First-principles data

Task: estimate the PBEsol on HSE06 geometries result for the F_O-Sc_Hf associate in monoclinic HfO2 (P2_1/c) (charge +1, spin 1/2, on the O site with 3 Hf at a mean 2.08 Å, about C1 symmetry, nucleus: Sc with 6 O at 2.09 to 2.21 Å and 1 F at 2.19 Å, part of the defect, 2.16 Å from the atom with the most spin) (remark: transition-metal guests' couplings missed their lab check).
Answer: isotropic ⁴⁵Sc hyperfine coupling constant A_iso -6.84 MHz and b(⁴⁵Sc) (where A_∥ = a + 2b) 0.15 MHz